At the LDA level, a sheet of Sn2S2TeSe (remark: doubtful: it includes the strain energy of another functional's geometry) shows an E_mix (reference: SnSSe and SnSTe sheets of the same type) of 2.956 meV/atom.